Computed values

According to r²SCAN, Zr3Mo4Ge2Si2 in Immm has a net moment of 0.00 μB/atom.
According to r²SCAN, Ba8Zn9Al2Si35 in R3, rhombohedral has a net moment of 0.00 μB/atom.
According to r²SCAN+D4, cubic BN has a net moment of 0.00 μB/atom.
According to r²SCAN, KSr2Ir6Ge2Si2As2 in I4/mmm, tetragonal has a net moment of 0.00 μB/atom.
At the r²SCAN level, Ti39N41 in P-3m1 shows a net moment of 0.00 μB/atom.
According to HSE06, Ga3Al5O12 in C2/m has a net moment of 0.00 μB/atom.
At the r²SCAN+U level, NiGeTeO6 in P312, trigonal shows a net moment of 0.00 μB/atom.
At the r²SCAN level, NaB3As in P-3m1, trigonal shows a net moment of 0.00 μB/atom.